{"compound": "CuMg3O6Zn2", "space_group": "P3m1, No. 156", "method": "HSE03", "magnetic moment per atom [μ_B/atom]": 0.08}
{"compound": "Ba2CdSnH8", "space_group": "P4mm", "system": "-3% biaxial strain in the (001) plane, other dimensions held", "method": "PBE+D3(BJ)", "calculated band gap [eV]": 0.00}